First-principles data

We ran LDA on RuPt3 [Pmmm] and found that its density of states within about 0.2 eV of the Fermi energy is 1.342 states/eV per atom and its mean magnitude of the group velocity on the Fermi surface is 3.339 10⁵ m/s. We ran PBEsol on Cu2La2Sb2N [I4/mmm] and found that its density of states within about 0.2 eV of the Fermi energy is 0.652 states/eV per atom, its G_VRH is 22.04 GPa, its isotropic Young's modulus in the Voigt–Reuss–Hill (VRH) scheme is 59.23 GPa, its elastic tensor component C11 is 86.71 GPa, its elastic tensor component C12 is 79.73 GPa and its elastic tensor component C13 is 32.14 GPa. We ran PBEsol on VW2 [P-3m1] and found that its density of states within about 0.2 eV of the Fermi energy is 0.497 states/eV per atom, its mean magnitude of the group velocity on the Fermi surface is 6.387 10⁵ m/s, its G_VRH is 117.3 GPa, its isotropic Young's modulus in the Voigt–Reuss–Hill (VRH) scheme is 309.2 GPa, its elastic tensor component C11 is 427.3 GPa and its elastic tensor component C12 is 198.1 GPa. We ran vdW-DF-cx on Ti2Ru [I4/mmm] and found that its density of states within about 0.2 eV of the Fermi energy is 0.986 states/eV per atom, its mean magnitude of the group velocity on the Fermi surface is 3.134 10⁵ m/s, its free-carrier plasma energy averaged over all directions is 4.655 eV, its ħω_p,ab is 5.236 eV, its free-carrier plasma energy in the c direction is 3.191 eV and its ρ0λ averaged over transport directions is 8.625 10⁻¹⁶ Ω m². When In3Ga2N4As [R3m] ([0001] axis strained uniaxially by +1.5%) is calculated with r²SCAN, the density of states within about 0.2 eV of the Fermi energy is 0.053 states/eV per atom, the strain energy is 2.176 meV per atom and the uniaxial stress (tension positive) is 3.026 GPa. We ran GFN1-xTB (tight binding) on PbSi5C2 [Amm2] and found that its density of states within about 0.2 eV of the Fermi energy is 0.356 states/eV per atom, its G_VRH is 47.09 GPa, its isotropic Young's modulus in the Voigt–Reuss–Hill (VRH) scheme is 123.3 GPa, its Poisson's ratio from the Hill-averaged bulk and shear moduli is 0.309, its isotropic aggregate VP is 6.148 km s⁻¹ and its polycrystalline transverse sound velocity is 3.233 km s⁻¹. When WSi3C4 [Amm2] is calculated with PBEsol, the density of states within about 0.2 eV of the Fermi energy is 0.426 states/eV per atom, the G_VRH is 106.4 GPa, the isotropic Young's modulus in the Voigt–Reuss–Hill (VRH) scheme is 274.2 GPa, the Poisson's ratio from the Hill-averaged bulk and shear moduli is 0.289, the isotropic aggregate VP is 7.778 km s⁻¹ and the polycrystalline transverse sound velocity is 4.239 km s⁻¹. We ran HSE06 on Ta4CuPtAl4 [Amm2] and found that its density of states within about 0.2 eV of the Fermi energy is 0.438 states/eV per atom, its G_VRH is 74.19 GPa, its isotropic Young's modulus in the Voigt–Reuss–Hill (VRH) scheme is 194.9 GPa, its Poisson's ratio from the Hill-averaged bulk and shear moduli is 0.314, its isotropic aggregate VP is 4.883 km s⁻¹ and its polycrystalline transverse sound velocity is 2.543 km s⁻¹.